At the r2SCAN with half a core hole level, an O atom (of a hydroxyl; neighbours In at 2.11 Å (which has 5 O), Zn at 2.17 Å (4 O), Zn at 2.19 Å (4 O); H at 0.973 Å; 0.97 Å from the defect) at interstitial H (charge +1; as a hydroxyl; nearest metals In at 2.6 Å, Zn at 2.7 Å, Zn at 2.7 Å, Zn at 2.7 Å and Ga at 3.3 Å) in amorphous InGaZnO4 of low density (5.24 g/cm³) (remark: such values missed their lab check; a learned potential made the glass) shows a chemical shift of the O K absorption edge onset vs. the same atom with the defect absent of 2.04 eV and an O K-edge NEXAFS centroid shift referenced to the same atom without the defect of 1.35 eV. At the LAK with a full core hole on r2SCAN geometries level, an O atom (neighbours Ga at 1.84 Å (which has 4 O), Zn at 2.01 Å (3 O), Zn at 2.10 Å (4 O), In at 2.21 Å (6 O); 3.74 Å from the defect) at an O vacancy (charge +2; the missing O was bonded to 3 In and 1 Zn; nearest metals In at 2.1 Å, In at 2.2 Å, Zn at 2.4 Å, In at 2.8 Å and Zn at 3.5 Å) in amorphous In-Ga-Zn oxide (In:Ga:Zn = 1:1:2) (remark: such values missed their lab check; a learned potential made the glass; includes a lasting rearrangement of the glass) shows a chemical shift of the O K absorption edge onset vs. the same atom with the defect absent of -0.24 eV and an O K-edge NEXAFS centroid shift referenced to the same atom without the defect of 0.23 eV. At the r2SCAN with half a core hole level, an O atom (neighbours Zn at 1.88 Å (which has 3 O), Zn at 1.94 Å (4 O), In at 2.03 Å (6 O); 3.02 Å from the defect) at an O vacancy (charge 0; the missing O was bonded to 1 In and 3 Zn; nearest metals Zn at 1.5 Å, Zn at 1.6 Å, In at 2.0 Å, Zn at 3.1 Å and Ga at 3.6 Å) in amorphous indium gallium zinc oxide with an atomic ratio of In:Ga:Zn = 2:1:2 (remark: such values missed their lab check; a learned potential made the glass) shows a chemical shift of the O K absorption edge onset vs. the same atom with the defect absent of -0.39 eV and an O K-edge NEXAFS centroid shift referenced to the same atom without the defect of 0.02 eV. According to r2SCAN with half a core hole, an O atom (of a hydroxyl; neighbours In at 2.20 Å (which has 6 O), In at 2.23 Å (6 O), In at 2.27 Å (5 O); H at 0.999 Å; 1.0 Å from the defect) at interstitial H (charge +1; as a hydroxyl; nearest metals In at 2.6 Å, In at 2.6 Å, In at 2.7 Å, Ga at 2.8 Å and Ga at 2.9 Å) in amorphous In-Ga-Zn oxide (In:Ga:Zn = 3:1:2) (remark: such values missed their lab check; a learned potential made the glass) has a chemical shift of the O K absorption edge onset vs. the same atom with the defect absent of 2.47 eV and an O K-edge NEXAFS centroid shift referenced to the same atom without the defect of 1.55 eV.